DFT results

Compound	Space group	Method	Result
PuNi2GeH	Cmcm, No. 63	r2SCAN	plasma energy 2.22 eV; rms band velocity at the Fermi level 2.19 ×10⁵ m/s; λ × ρ0 23.6 ×10⁻¹⁶ Ω m²; smallest principal plasma frequency 1.78 eV; ωp,max 2.66 eV; figure of merit ρλ along the optimal transport axis 17.5 ×10⁻¹⁶ Ω m²
K3Ru2Br9	P63/m	r²SCAN+rVV10	ΔEf -1.09 eV/atom